Simulation summary

Compound; Symmetry; Theory; Longitudinal speed of sound in a polycrystal [km/s]; Transverse speed of sound in a polycrystal [km/s]; Elastic Debye temperature [K]
AgPt3PdSr; R3m, rhombohedral; PBEsol; 4.103; 2.078; 264.5
Al2V6NbTa3; R3m, rhombohedral; PBEsol; 5.616; 2.868; 389.6